Computed values

| Crystal | Symmetry | Functional | Cell volume per atom [Å3/atom] |
|---|---|---|---|
| TlAm2I6 | P-31m | r2SCAN+rVV10 | 45.5 |
| Mg2Co3CrS8 | R-3m | DFT (r2SCAN) | 17.2 |
| Na3Cr2ZrS6 | C2/m | DFT (r2SCAN) | 19.0 |
| Ba3Au2In9 | Immm | DFT (r2SCAN) | 28.2 |